Simulation summary

According to r2SCAN, an O atom (bonded to 4 In; 3.72 Å from the defect) at interstitial H (charge -1; as a hydroxyl; nearest metals Ga at 2.4 Å, Zn at 2.5 Å, Ga at 2.8 Å, Ga at 2.9 Å and In at 3.0 Å) in In-Ga-Zn oxide (amorphous, 4:2:3 metal atomic ratio) (remark: not checked against measurements; a learned potential made the glass; it may ionize in a larger cell; metals trap two of the electrons, and in HSE06 such forms are almost never as stable as charge +1; includes a lasting rearrangement of the glass; without the cell's charged background, about 0.2 eV higher per unit of positive charge; with the core hole its sign may differ) has an initial-state contribution to the O 1s binding energy shift from the average over O atoms in the defect-free film of 0.30 eV and an O 1s binding energy shift without final-state effects, relative to the same atom in the absence of the defect of -0.04 eV.

According to scalar-relativistic r2SCAN, an isolated pair of neutral Li and Mg atoms (lowest electronic state found, relative to the separate atoms) (remark: not checked against measurements) has an E_int at R = 0.6 Å of 85.66 eV, an E_int at R = 0.7 Å of 52.60 eV, an E_int at R = 0.8 Å of 33.52 eV, an E_int at R = 0.9 Å of 22.35 eV, an E_int at R = 1 Å of 15.65 eV and an E_int at R = 1.1 Å of 11.47 eV.